Calculated properties

Task: estimate the HSE result for InAl2N3 (indium aluminum nitride) (space group P-3m1, #164) (+3% strain applied along the [1-100] axis).
Answer: calculated smallest direct gap 3.890 eV

Task: estimate the GLLB-SC result for SiGeN2O (space group P1) (+1.5% biaxial strain in the (001) plane).
Answer: calculated smallest direct gap 5.768 eV

Q: What does GGA-PBEsol give for ZnTe (space group F-43m) (-1.5% biaxial strain in the (001) plane, other dimensions held)?
A: The calculated smallest direct gap is 1.362 eV.
Experiment gives unstrained ZnTe (F-43m) a band gap of 2.28 eV (298 K).

Q: What does HSE12s give for Pb7S2Se3Te2 (space group R3m, #160)?
A: The calculated smallest direct gap is 1.564 eV and the hole effective mass (harmonic mean over directions) is 0.919 mₑ.

Q: What does RS-DDH give for Y2Sc2GaN5 (yttrium scandium gallium nitride) (space group Immm, #71)?
A: The calculated smallest direct gap is 1.625 eV.

Task: estimate the evGW0@PBEsol result for ScBaSiF (space group P4/nmm, #129) (ε_biax = +1.5% in the (100) plane, all other strains zero).
Answer: calculated smallest direct gap 1.801 eV

Q: What does PBEsol+SOC give for YTeH (space group P-6m2, #187) (-3.6% uniaxial deformation along [0001], cell otherwise fixed)?
A: The calculated smallest direct gap is 1.203 eV.

Q: What does HSE give for BaV2O6 (barium metavanadate) (space group C2/m, #12)?
A: The calculated smallest direct gap is 4.505 eV.

Task: estimate the HSE result for HgZn6S6Se (space group R3m, #160).
Answer: calculated smallest direct gap 1.910 eV

Q: What does r2SCAN0 give for KAg2YCl6 (potassium silver yttrium chloride) (space group R-3, #148)?
A: The calculated smallest direct gap is 5.892 eV.

Task: estimate the HSE06+D3 result for Ca2Al2Se5 (calcium aluminum selenide) (space group P-3m1, #164) (under biaxial strain of +1.5% in the (0001) plane).
Answer: calculated smallest direct gap 1.588 eV, energy relative to the unstrained structure 3.519 meV atom⁻¹ and average in-plane stress (tensile positive) 1.429 GPa

Task: estimate the revPBE0 result for defect chalcopyrite cadmium gallium telluride (in the MgGa2Te4 lattice).
Answer: calculated smallest direct gap 2.610 eV

Task: estimate the DSH result for CaAuO2 (calcium gold oxide) (space group C2/m, #12) (in the SrAuO2 lattice).
Answer: calculated smallest direct gap 3.118 eV

Task: estimate the rev-vdW-DF2 result for Te2Se (space group R3m, #160) (0.5 GPa).
Answer: calculated smallest direct gap 0.593 eV

Task: estimate the PBEsol0 result for Al2In2PAs3 (space group P-4m2, #115).
Answer: calculated smallest direct gap 2.294 eV

Task: estimate the PBEsol+D3(BJ) result for ordered Mg0.5Zn0.5S (space group R3m, #160) (ε_biax = -4.5% in the (0001) plane, all other strains zero).
Answer: calculated smallest direct gap 2.906 eV